* Pd-Ag-Cu compound Pd₃AgCu₂ [P-3m1], (10-10) facet, 7.1 Å slab: PBEsol electronic density of states near the Fermi level (within about 0.2 eV) 0.713 states/eV per atom
* CaAu2Al [Pnma], (100) surface, 3.7 Å film: PBEsol (remark: doubtful) electronic density of states near the Fermi level (within about 0.2 eV) 0.605 states/eV per atom